Computed values

We ran DD-RSH-CAM on Li on Zn's site in zinc-blende ZnS (F-43m) and found that its distance from the Li atom to its nearest neighbour, S (charge +1) is 2.22 Å, its displacement of the Li atom from the lattice site (charge +1) is 0.58 Å, its distance from the Li atom to its nearest neighbour, S (charge -1) is 2.31 Å and its displacement of the Li atom from the lattice site (charge -1) is 0.04 Å.